Calculations on C5H4O3 (P2_1/c) (at 4 GPa) with r2SCAN+D4 yield a reciprocal of the direction-averaged inverse hole effective mass of 3.622 m₀.
With rev-vdW-DF2, we obtain for NiN4H6O4 (C2/m) (at 2 GPa) (remark: doubtful) a reciprocal of the direction-averaged inverse hole effective mass of 7.963 m₀.
With DFT-r2SCAN, we obtain for ordered Sn0.5Si2.5N4 (Pm) (+2.25% shear strain between [010] and [001]) a reciprocal of the direction-averaged inverse hole effective mass of 1.220 m₀, an optical transition energy (median) of 9.905 eV, a strain energy of 1.638 meV atom⁻¹ and a stress in shear of 2.052 GPa.
Calculations on CO2 (C222_1) with DFT (LDA) (remark: doubtful) yield a reciprocal of the direction-averaged inverse hole effective mass of 2.117 m₀.